Simulation summary

When a neutral missing molybdenum atom (v_Mo) (next to 4 Se and 2 Te) in WMo3Se7Te in Pm (24-atom cell) is calculated with r2SCAN+D3(BJ), the average outward movement of the atoms coordinating the defect site is -0.059 Å and the largest host-atom relaxation distance is 0.269 Å.
When a neutral scandium-on-zinc antisite (Sc_Zn) (site 2 of 3) in Sc6Zn5Si in Cmmm (36-atom cell) is calculated with r²SCAN, the average outward movement of the atoms coordinating the defect site is 0.121 Å and the largest host-atom relaxation distance is 0.205 Å.
When a neutral missing germanium atom (v_Ge) (10-fold site) in LaGe5 in Immm (24-atom cell) is calculated with r²SCAN, the average outward movement of the atoms coordinating the defect site is 0.019 Å and the largest host-atom relaxation distance is 0.063 Å.
We ran GGA-PBEsol on a neutral missing oxygen atom (v_O) (site 1 of 3) in Ag6Mo2O7F3Cl in P3m1 (38-atom cell) (remark: doubtful: the result may have an error that comes from the set-up or the analysis) and found that its average outward movement of the atoms coordinating the defect site is -0.015 Å.
When a neutral Zr vacancy in ZrRhAs in F-43m (24-atom cell) is calculated with r²SCAN, the average outward movement of the atoms coordinating the defect site is -0.051 Å and the largest host-atom relaxation distance is 0.051 Å.
When a neutral tellurium-on-cadmium antisite (Te_Cd) (site 2 of 4) in Cd4Zn4Se7Te in Pm (32-atom cell) is calculated with HSE, the average outward movement of the atoms coordinating the defect site is 0.136 Å and the largest host-atom relaxation distance is 0.352 Å.
When a neutral missing niobium atom (Va_Nb) in TiNbV in P4/nmm (24-atom cell) is calculated with r²SCAN, the average outward movement of the atoms coordinating the defect site is -0.056 Å and the largest host-atom relaxation distance is 0.171 Å.
We ran GGA-PBEsol on a neutral gallium-on-selenium antisite (Ga_Se) (next to 3 Mn) in Mn3GaVSe8 in R3m (26-atom cell) (remark: doubtful) and found that its average outward movement of the atoms coordinating the defect site is 0.024 Å and its largest host-atom relaxation distance is 0.056 Å.
We ran r²SCAN on a neutral Ge vacancy (site 2 of 7) in SiGe in P1 (28-atom cell) (remark: doubtful: a label or description may not fit the structure that was computed) and found that its average outward movement of the atoms coordinating the defect site is -0.618 Å.
We ran r²SCAN on a neutral yttrium-on-lithium antisite (Y_Li) (site 2 of 2) in Li2YScSe4 in P2/m (32-atom cell) and found that its average outward movement of the atoms coordinating the defect site is 0.032 Å and its largest host-atom relaxation distance is 0.184 Å.
When a neutral missing zirconium atom (v_Zr) (site 1 of 2) in Hf3Zr2S9Se in P3m1 (45-atom cell) is calculated with r2SCAN+D3(BJ), the average outward movement of the atoms coordinating the defect site is -0.239 Å and the largest host-atom relaxation distance is 1.023 Å.
We ran r²SCAN on a neutral missing zinc atom (v_Zn) (site 1 of 7) in CdZn7SeTe7 in P1 (32-atom cell) and found that its average outward movement of the atoms coordinating the defect site is -0.143 Å and its largest host-atom relaxation distance is 0.190 Å.